Compound & Symmetry & Theory & Spectral width of the indefinite-permittivity range [eV] & Mean interband ε″ (800–2500 nm) \\
\hline
ordered Ba0.5Ca0.5Zn & P4/mmm & r²SCAN & 0.00 & 34 \\
Sc8AsSe4S3 & R-3m & r²SCAN & 0.25 & 15 \\
Ti4Nb4Ru & Fmmm & r²SCAN & 0.00 & 62 \\
Sr2AuZn3 & Fmmm & r²SCAN & 0.00 & 23 \\
Zn2Au5Sr4 & P2/m & r²SCAN & 0.00 & 31 \\
Zr3Hf2Sc3 & Immm & r²SCAN & 0.00 & 44 \\
RhTbSi3 & I4mm & r²SCAN & 0.00 & 32 \\
Zr6CuAg & I4/mmm & r²SCAN & 0.00 & 51 \\